{"formula": "tetragonal ordered Pd₄Te₀.₅S₀.₅", "sg": "P4̄, tetragonal", "case": "-1.6% isotropic strain within the (001) plane", "xc": "CHGNet 0.3.0 (machine-learned potential)", "remark": "without LO-TO splitting", "top zone-centre optical mode [1/cm]": 231}
{"formula": "InAlPAs", "sg": "Pmm2", "case": "+3% biaxial strain in the (001) plane", "xc": "DFT (r2SCAN)", "remark": "without LO-TO splitting", "top zone-centre optical mode [1/cm]": 379}
{"formula": "tetragonal Al₆TaV", "sg": "P4/mmm, tetragonal", "xc": "DFT (PBEsol)", "remark": "without LO-TO splitting", "top zone-centre optical mode [1/cm]": 375}
{"formula": "tetragonal ZnAgCaSi₂", "sg": "I4̄m2, tetragonal", "case": "-1.5% isotropic strain within the (001) plane", "xc": "DFT (LDA)", "remark": "without LO-TO splitting", "top zone-centre optical mode [1/cm]": 471}
{"formula": "Mg4SeTe3", "sg": "I-42m", "case": "+1.6% biaxial strain in the (001) plane, other dimensions held", "xc": "DFT (PBEsol)", "remark": "without LO-TO splitting", "top zone-centre optical mode [1/cm]": 278}
{"formula": "hexagonal Ti₅Sc", "sg": "P6̄2m, hexagonal", "case": "in the ScZr₅ lattice", "xc": "PET-OMAD-S (machine-learned potential)", "remark": "without LO-TO splitting", "top zone-centre optical mode [1/cm]": 191}
{"formula": "Ba2ScBiO6", "sg": "R-3", "xc": "DFT (PBEsol)", "remark": "without LO-TO splitting", "top zone-centre optical mode [1/cm]": 698}
{"formula": "tetragonal CuMo₂Ti₃", "sg": "P4/mmm, tetragonal", "xc": "EAM (force field)", "remark": "without LO-TO splitting", "top zone-centre optical mode [1/cm]": 251}
{"formula": "TlInS", "sg": "Cmcm", "xc": "PET-MAD-S 1.6 (machine-learned potential)", "remark": "without LO-TO splitting", "top zone-centre optical mode [1/cm]": 205}
{"formula": "tetragonal ZnLaMg₄", "sg": "P4/mmm, tetragonal", "xc": "hybrid DFT (HSE06)", "remark": "without LO-TO splitting", "top zone-centre optical mode [1/cm]": 242}
{"formula": "orthorhombic Al₃Ca₂", "sg": "Fdd2, orthorhombic", "xc": "DFT (PBEsol)", "remark": "without LO-TO splitting", "top zone-centre optical mode [1/cm]": 354}
{"formula": "hexagonal Al₃Ga₂CuY₃", "sg": "P6̄2m, hexagonal", "xc": "PET-OMAD-S (machine-learned potential)", "remark": "without LO-TO splitting", "top zone-centre optical mode [1/cm]": 294}
{"formula": "orthorhombic GaO", "sg": "Imm2, orthorhombic", "case": "uniaxial strain ε = +0.5% along [010]", "xc": "DFT (PBEsol)", "remark": "without LO-TO splitting", "top zone-centre optical mode [1/cm]": 621}
{"formula": "cubic Ra₂NaO₆Br", "sg": "Fm3̄m, cubic", "xc": "DFT (r2SCAN)", "remark": "without LO-TO splitting", "top zone-centre optical mode [1/cm]": 625}
{"formula": "B19 TiAu", "sg": "Pmma", "case": "-2% biaxial strain in the (100) plane", "xc": "PET-OMat-S (machine-learned potential)", "remark": "without LO-TO splitting", "top zone-centre optical mode [1/cm]": 215}
{"formula": "cubic InIrZrMg", "sg": "F4̄3m, cubic", "xc": "DFT (PBEsol)", "remark": "without LO-TO splitting", "top zone-centre optical mode [1/cm]": 294}